Calculated properties

r2SCAN on HSE06 geometries predicts that the point defect Sb_Ga in wurtzite gallium nitride (charge +1, spin 1/2, about C3v symmetry, nucleus: Ga with 4 N at 1.95 Å, 3.05 Å from the atom with the most spin) (remark: the isotropic part lacks core polarization; in a test radical the isotropic part was over 25% off the all-electron value) has a ⁶⁹Ga isotropic hyperfine coupling of -6.28 MHz and a Ga-69 dipolar hyperfine constant A_dip (A∥ = A_iso + 2A_dip) of 0.34 MHz. HSE06 predicts that the point defect Pt_Ga in InGaZnO4 (IGZO) in P2/m, monoclinic (Ga and Zn ordered in rows, charge +2, spin 1/2, about C1 symmetry, nucleus: Ga with 5 O at 1.85 to 2.17 Å, 3.45 Å from the atom with the most spin) (remark: the isotropic part lacks core polarization) has a ⁶⁹Ga isotropic hyperfine coupling of 22.4 MHz and a Ga-69 dipolar hyperfine constant A_dip (A∥ = A_iso + 2A_dip) of 7.11 MHz. HSE06 gives a V_Ga-N_O pair in monoclinic gallium oxide (charge +3, spin 1/2, on the Ga site with 4 O at a mean 1.84 Å and the O site with 3 Ga at a mean 1.91 Å, about Cs symmetry, nucleus: Ga with 5 O at 1.89 to 2.04 Å, 3.22 Å from the atom with the most spin) (remark: the isotropic part lacks core polarization) a ⁶⁹Ga isotropic hyperfine coupling of 10.3 MHz and a Ga-69 dipolar hyperfine constant A_dip (A∥ = A_iso + 2A_dip) of 1.51 MHz. HSE06 predicts that N on As's site next to a vacancy of As in zinc-blende GaAs in F-43m (charge 0, spin 1/2, about C1 symmetry, nucleus: Ga with 4 As at 2.45 to 2.46 Å, 4.08 Å from the atom with the most spin) (remark: this charge is never the stable one; the isotropic part lacks core polarization) has a ⁶⁹Ga isotropic hyperfine coupling of 76.6 MHz and a Ga-69 dipolar hyperfine constant A_dip (A∥ = A_iso + 2A_dip) of 4.94 MHz.